DFT results

Ti3WCo2 (P4/mmm), neutral Co vacancy, 24-atom cell | HSE06 | density of states within about 0.4 eV of the Fermi level: 0.580 states/eV per atom
Ir5Ca2B4 (Fmmm), Ni-on-Ir substitution (site 3 of 3), 1/15 substitution | TM | density of states within about 0.4 eV of the Fermi level: 0.283 states/eV per atom
Zn5CdSe4Te2 (P31m) | SevenNet-l3i5 (machine-learned potential) | shear modulus (Hill average): 18.25 GPa | Young's modulus (Hill average): 48.79 GPa | elastic constant C11: 74.19 GPa | elastic constant C12: 40.55 GPa | elastic constant C13: 31.32 GPa | elastic constant C33: 94.26 GPa
TiVO4 (P-1), S substituting for O (site 3 of 4), 1 in 24 | HSE06 | calculated gap between filled and empty levels: 2.427 eV | net spin moment of the cell: 6 μB | largest spin moment on one atom: 0.791 μB